Formula; Space group; Theory; Remark; Highest zone-center phonon [cm-1]
NbVO₅; P4/nmm, no. 129; SevenNet-l3i5+D3(BJ) (machine-learned potential); without LO-TO splitting; 950
Ta₅W₄Al; P4/mmm, no. 123; DFT-PBEsol; without LO-TO splitting; 322